When VNb3O10 (space group P21/c, No. 14) is calculated with r²SCAN, the E_f is -2.8 eV atom⁻¹.
When Ga19B5N24 (space group P1) (no spin) is calculated with r²SCAN, the atomic volume is 11 Å³ per atom.
We ran r²SCAN on ZrVSi (space group Pnma) and found that its mass density is 5.75 g/cm3, its E_compound − E_competing phases is 34 meV atom⁻¹, its cohesive energy is 5.79 eV atom⁻¹ and its density of states at the Fermi level is 0.60 per eV per atom.
We ran HSE06, as a correction to r2SCAN+rVV10 on a PbF3(2-1-16) slab (space group R-3, No. 148) (atoms: as cut) and found that its HSE06 ionization potential is 10.05 eV and its E_vac − E_C (HSE06) is 6.18 eV.
When TaSiSb (space group P4/nmm, No. 129) is calculated with r2SCAN, with faces that a learned potential relaxed and DFT didn't, the E_form of a 5 nm particle from MLFF-relaxed slabs not re-relaxed in DFT is -0.076 eV atom⁻¹.
When CuAgSrSiTe4 (space group I-4, No. 82) is calculated with r²SCAN, the ε_∞ (r2SCAN) is 8.74.
When Ti6AlGeN2 (space group Fm-3m) is calculated with r²SCAN, the E_f is -1.0 eV atom⁻¹.
When a BaCs2SiO4(110) slab (space group P21/c, No. 14) is calculated with r²SCAN (remark: perhaps lowered by a distortion), the specific surface energy is 0.4 J m⁻².